DFT results

| formula | space group | theory | density of states within about 0.2 eV of the Fermi level [states/eV per atom] | mean Fermi velocity [10⁵ m/s] | shear modulus (Hill average) [GPa] | Young's modulus (Hill average) [GPa] | elastic constant C11 [GPa] | elastic constant C12 [GPa] |
|---|---|---|---|---|---|---|---|---|
| TiTaCu2 | Fm-3m | PBE | 1.161 | 1.998 | 29.54 | 83.42 | 171.6 | 151.3 |